DFT results

[PET-OMAD-S (machine-learned potential)] hexagonal HfTiN₂ (space group #187): elastic constant C44 = 119.9 GPa, Poisson's ratio (Hill average) = 0.246, longitudinal speed of sound in a polycrystal = 6.573 km/s, transverse speed of sound in a polycrystal = 3.817 km/s, elastic Debye temperature = 578.7 K
[LDA] CaF2-type CoSi₂: elastic constant C44 = 97.68 GPa; vs measured: C44 84 GPa (single crystal, 298 K, ultrasonic)
[PBE] Pb (space group Fm-3m): elastic constant C44 = 17.01 GPa; vs measured: C44 14.4 GPa (fcc, single crystal, 298 K)
[PET-OMat-S (machine-learned potential)] tetragonal Al₂AsSb (space group #115): elastic constant C44 = 41.87 GPa